At the HSE06 hybrid DFT level, V_O defect in the interface region of a-ZrO₂ on a-Al₂O₃ (5.6 Å into the amorphous ZrO2 from interface 2, at a site bonded to 3 Zr) (remark: one site in one model; a nearby site is lower; a lower state of another sort isn't counted; this method missed its lab check; includes rebonding) shows a vertical transition level relative to the a-ZrO₂ valence band maximum, q = +1 → 0 of 4.84 eV, a reorganisation energy released in charge state 0 after vertical charge transition from +1 of 1.09 eV, a vertical transition level relative to the a-ZrO₂ valence band maximum, q = 0 → +1 of 2.58 eV, a reorganisation energy released in charge state +1 after vertical charge transition from 0 of 1.17 eV and a mass-weighted distortion ΔQ (+1/0) of 10.3 amu^½ Å.